## H-terminated Si(110), reaction BH3(g) + H* → BH2* + H2(g) (exchange with a surface group; the two bonds swap partners) at a surface Si atom, 1.25 nm² cell
rev-vdW-DF2//r²SCAN+rVV10 results
remark: not checked against measurements
pre-reaction adsorption energy, negative when bound: -0.78 eV
ΔE_rxn from the separated reactants to the separated products: 0.01 eV
reaction energy from separated reactants to adsorbed products, before desorption: -0.04 eV
energy of desorption of the gaseous product: 0.05 eV

## α-cristobalite SiO2(101) with 4.9 single silanols per nm², reaction O-TaCl4* + SiH4 → O-TaHCl3* + SiH3Cl (ligand swap with a co-reactant; following O-H* + TaCl5 → O-TaCl4* + HCl; the grafted Ta is bonded to one O and one OH of the surface), 1.63 nm² cell
HSE06-D3(BJ)//r²SCAN+rVV10 results
remark: not checked against measurements
pre-reaction adsorption energy, negative when bound: -0.36 eV
ΔE_rxn from the separated reactants to the separated products: 0.46 eV
energy of the separated products relative to the separated reactants, at the best site found: 0.40 eV
reaction energy from separated reactants to adsorbed products, before desorption: 0.10 eV
energy of desorption of the gaseous product: 0.36 eV